First-principles data

[HSE06 hybrid DFT] cubic C (Fd3̄m), Sn_C-Mg_C complex, defect charge +2, total spin 1, approximate point group C3v (remark: probably depends on the cell's size): total net spin on carbon atoms = 1.96 electrons, total net spin on magnesium atoms = 0.03 electrons, total net spin on tin atoms = 0.01 electrons
[HSE06 hybrid DFT] 4H-SiC, Cᵢ-Sc_Si complex, 4H, Si(k) site, q = 0, S = 1/2, approx. Cs symmetry: total net spin on carbon atoms = 0.71 electrons, total net spin on scandium atoms = 0.14 electrons, total net spin on silicon atoms = 0.14 electrons